Within HSE06-D3(BJ)//r2SCAN+rVV10, the reaction [C2H3O2]* + MoCp2H2 → H* + [C2H3O2]MoH(C5H5)2 (MoCp2H2 = bis(cyclopentadienyl)dihydridomolybdenum) at a full inhibitor layer of acetic acid (bound by AcOH + OH* → C2H3O2* + H2O; 3.4 per nm²), less one molecule per cell, on a-SiO2 (4.1 OH/nm²) (surface cell area 1.45 nm²) (remark: not checked against measurements; a structure isn't fully relaxed; one patch of a glass that a learned potential made; the slab has a lower form) is found to have a ΔE_rxn (separated reactants → adsorbed products) of 0.28 eV.

The reaction Si-H* + Mo(NtBu)2(NMe2)2 → Si-Mo(NtBu)2(NMe2)* + HNMe2 (Mo(NtBu)2(NMe2)2 = bis(tert-butylimido)bis(dimethylamido)molybdenum) on Si(100)-(2×1), with one H on each dimer atom (2.36 nm² cell) was studied in HSE06-D3(BJ)//r2SCAN+rVV10 (remark: not checked against measurements), where its reaction energy from the separated reactants to the separated products equals -0.80 eV.